First-principles data

1. B2 ScPt (space group Pm-3m, #221): r2SCAN total magnetic moment per atom 0.00 μ_B/atom
2. LaNiAs2 (space group I-4m2, #119): r2SCAN+rVV10 E_f -1.04 eV per atom
3. BaRu2O6 (space group P-31m), double counting: following, kelvin: 600: r2SCAN+DMFT at 600 K DMFT magnetic-ion character of the band-edge states (lesser of the two edge values, 0 if there is no gap or a broad band defines it) 0.00 %
4. alpha-TiAu: r2SCAN density ρ 12.08 g/cm3, signed distance to the hull of all other phases (positive above) 6 meV per atom, cohesive energy per atom 4.52 eV per atom, electronic DOS g(EF) 0.51 per eV per atom
5. AgCuGa2Se4 (space group I-42m): HSE06 total magnetic moment per atom 0.00 μ_B/atom
6. Zr2ZnAs (space group P21/m, #11): r2SCAN average volume per atom 18.6 Å3/atom
7. Ca6MnN5 (space group P63/mcm, #193): HSE06 calculated band gap 2.37 eV
8. Mn2FeTaO6 (space group R3, #146): r2SCAN+U average volume per atom 11.3 Å3/atom
9. LaCCl (space group C2/m, #12): HSE06 calculated band gap 0.00 eV
10. Li6FeH8 (space group Fm-3m, #225): r2SCAN density ρ 1.48 g/cm3, signed distance to the hull of all other phases (positive above) 21 meV per atom, cohesive energy per atom 2.59 eV per atom
11. Ho3Fe2Ge4 (space group C2/m), (100) surface: r2SCAN γ_surf 1.32 J m⁻²
12. DyIr3B2 (space group P6/mmm, #191): r2SCAN (remark: 4f moments left out) total magnetic moment per atom 0.00 μ_B/atom
13. Ti5Nb3 (space group Pmm2): r2SCAN calculated band gap 0.00 eV
14. Ba4P2O (space group I4/mmm): r2SCAN+rVV10 E_f -1.71 eV per atom
15. Fe3Ni13 (space group P-6m2, #187): r2SCAN G 102 GPa, E-modulus 264 GPa
16. BaMg2Si2O7 (space group C2/c, #15): r2SCAN bulk modulus B0 69 GPa